Computed values

| compound | system | method | remark | result |
|---|---|---|---|---|
| free-standing 1T-SnSe2 monolayer with Zn at the Sn site | - | DFT-HSE06 | a charge is only barely stable | upper limit of the stable charge-state range 2 e; q_min (stable charge states) -2 e |
| cubic GaP | Ga-site W (WGa) | r²SCAN with HSE06 band edges | - | max. stable charge state q 1 e; q_min (lowest stable charge state) -1 e |